First-principles data

With HSE06 hybrid DFT, we obtain for the (100) surface of Sr2Pd [I4/mcm] (7.4 Å film) an electronic density of states near the Fermi level (within about 0.2 eV) of 0.393 states/eV per atom.

Calculations on NbSn2ReSe8 [Cm] with r2SCAN+rVV10 (remark: doubtful: it includes the strain energy of another functional's geometry) yield a formation enthalpy of -0.32 eV per atom.

With HSE06 hybrid DFT, we obtain for Cl substituting for O in LiBi3O4At2 [C2] (1 in 12) a calculated maximum bandgap in the neighbourhood of the Fermi energy of 1.274 eV and a calculated highest occupied to lowest unoccupied eigenvalue gap of 0.000 eV.

Calculations on a (010)-oriented surface of zirconium titanium tungsten nitride (ZrTi2WN2) [Amm2] (3.5 Å film) with MS0 yield a work function Φ of 3.58 eV.

Calculations on Cl2SSr2 [C2/m] with vdW-DF-C09 yield a volume of 28.7 Å³ per atom.

Calculations on GeSbTe3 [C2/m] with GGA-PBEsol yield a formation enthalpy of -0.07 eV per atom.

Calculations on Al substituting for Ga (next to 11 Co and 1 Ga) in Co13Ga3 [Amm2] (1 in 6) with r2SCAN meta-GGA (remark: doubtful: it includes the strain energy of another functional's geometry) yield a substitution energy of -0.50 eV.

With r2SCAN+SOC, we obtain for MgScZr2 intermetallic [P4mm] (remark: doubtful: it includes the strain energy of another functional's geometry) a formation enthalpy of -0.01 eV per atom.